First-principles data

We ran MS-PBEl on neutral Nb$_{Ti}$ in trigonal Ba$_3$NbO$_9$Ti$_2$ (space group P-3m1) (30-atom cell, from the pure elements) (remark: doubtful: it includes the strain energy of another functional's geometry) and found that its formation energy is 1.61 eV.
When the (11-20) facet of rhombohedral Ag$_2$Al$_5$Ni (space group R3m) (7.1 Å film) is calculated with PBEsol (remark: doubtful: the cells may differ in a second way, such as a distortion that only some of them made, so their differences needn't come from the stated change), the surface energy is 1.20 J/m².
We ran r2SCAN on tetragonal AgGaMg$_2$Se$_4$ (space group I-42m) and found that its theoretical widest gap near the Fermi level is 2.000 eV and its theoretical gap between filled and empty levels is 2.000 eV.
When Pd substituting for Ni (site 1 of 3) in Mg3Ni5O8 (space group R-3m) (1 in 10) is calculated with r2SCAN (remark: not the ground state), the net spin moment of the cell is 16 μB and the largest spin moment on one atom is 1.681 μB.
When rhombohedral I$_3$Ru (space group R-3) is calculated with rVV10, the formation energy is -0.46 eV per atom. When I3Ru (phase not stated) is measured, the formation enthalpy is -65.7 kJ/mol (298 K).
When monoclinic BaGe$_3$Se$_4$ (space group Pm) is calculated with PBEsol, the lattice constant a is 4.380 Å, the lattice constant b is 4.025 Å, the lattice constant c is 11.43 Å, the density is 5.531 g/cm³, the mean distance to the nearest neighbour is 2.601 Å and the mean distance from Se to its nearest neighbour is 2.530 Å.
We ran r2SCAN on the (100) surface of YGe (space group Pnma) (11.8 Å film) and found that its work function is 2.35 eV.
When neutral V$_{P}$ in orthorhombic AuPSr (space group Pmmm) (24-atom cell) is calculated with r2SCAN, the density of states within about 0.4 eV of the Fermi level is 0.215 states/eV per atom.
When the (110) facet of tetragonal ordered Hf$_{0.25}$Zr$_{0.25}$Ti$_{0.5}$N (space group P4mm) (4.4 Å film) is calculated with LDA (remark: doubtful: it includes the strain energy of another functional's geometry), the surface energy is 1.93 J/m².
When neutral P$_{In}$ (next to 4 As) in monoclinic Al$_5$As$_5$In$_2$P$_2$ (space group Cm) (42-atom cell, from the pure elements) is calculated with PBEsol, the formation energy is 1.84 eV.
When monoclinic Be$_2$Hg$_5$Te$_7$ (space group Cm) is calculated with HSE06, the theoretical widest gap near the Fermi level is 0.352 eV and the theoretical gap between filled and empty levels is 0.352 eV.
We ran LDA on tetragonal Ni$_2$Se$_2$Tl (space group I4/mmm) and found that its density of states within about 0.2 eV of the Fermi level is 0.972 states/eV per atom.
We ran PET-OMat-S (machine-learned potential) on rhombohedral Al$_9$Co$_4$Ni$_2$ (space group R3) and found that its transverse speed of sound in a polycrystal is 3.979 km/s and its elastic Debye temperature is 550.2 K.
When tetragonal Ba$_4$BiOSb (space group I4mm) is calculated with MACE-MPA-0 (machine-learned potential), the bulk modulus is 27 GPa.
We ran PBEsol on neutral V$_{La}$ (site 3 of 3) in tetragonal GeLa$_8$Se$_7$ (space group I4/mmm) (32-atom cell, from the pure elements) and found that its formation energy is 3.01 eV.
When Rb2AsOF5 (space group I4mm) is calculated with HSE06, the volume is 18.3 Å³ per atom.
When Au substituting for Ag in LaYAgZn (space group F-43m) (1 in 8) is calculated with r2SCAN, the density of states within about 0.4 eV of the Fermi level is 0.881 states/eV per atom.
When Sb substituting for Sn in TiNbZnSn (space group Pmmm) (1 in 8) is calculated with PBEsol, the density of states within about 0.4 eV of the Fermi level is 0.526 states/eV per atom.
When a thin (100)-oriented layer of Br$_5$Na$_2$Tl$_3$ (about 13 Å thick (on the ordered crystal's own axes)) is calculated with LDA, the theoretical smallest direct gap is 2.686 eV.
We ran PBEsol on Ti$_{Eu}$ in tetragonal Bi$_2$BrEuO$_4$ (space group P4/mmm) (1 in 4) and found that its density of states within about 0.4 eV of the Fermi level is 0.562 states/eV per atom, its spin polarisation near the Fermi level is 97.59 %, its net spin moment of the cell is 18.93 μB and its largest spin moment on one atom is 6.239 μB.
When Cd$_{In}$ (4-fold site) in tetragonal In$_5$S$_8$ (space group I-4m2) (1 in 10) is calculated with OFR2 (remark: doubtful: it includes the strain energy of another functional's geometry), the substitution energy is 1.12 eV.
When the (11-20) facet of hexagonal AsC$_2$Hf$_4$Se (space group P-6m2) (5.1 Å film) is calculated with r²SCAN+SOC, the density of states within about 0.2 eV of the Fermi level is 0.565 states/eV per atom.
When monoclinic C$_2$N$_3$Ti$_8$ (space group C2/m) is calculated with vdW-DF3-opt1, the theoretical band gap is 0.00 eV.
When Cu2HgSiS4 (space group I-42m) is calculated with PET-OMAD-S (machine-learned potential), the shear modulus (Hill average) is 27.64 GPa, the Young's modulus (Hill average) is 74.45 GPa, the elastic constant C11 is 105.2 GPa, the elastic constant C12 is 73.24 GPa, the elastic constant C13 is 68.73 GPa and the elastic constant C33 is 98.51 GPa.